At the r2SCAN meta-GGA level, GdScSi (space group I4/mmm) shows an average volume of gadolinium atoms by Bader partitioning of 21.1 Å³, an average volume of scandium atoms by Bader partitioning of 14.4 Å³ and an average volume of silicon atoms by Bader partitioning of 33.3 Å³. According to r2SCAN meta-GGA, Fe5Zn2Al (space group I4/mmm) has a real permittivity ε′ at 633 nm of -6.3 and an absorptive part ε2 of the complex permittivity for 633 nm light of 19. At the r2SCAN meta-GGA level, Ba3Rh3Sn (space group #63) shows a real permittivity ε′ at 633 nm of 1.6 and an absorptive part ε2 of the complex permittivity for 633 nm light of 16. According to r2SCAN meta-GGA, MgCrIr4Ga2 (space group #123) has a magnitude of CQ(Cr) of 2.18 MHz and a highest Cr NQR frequency of 1.24 MHz.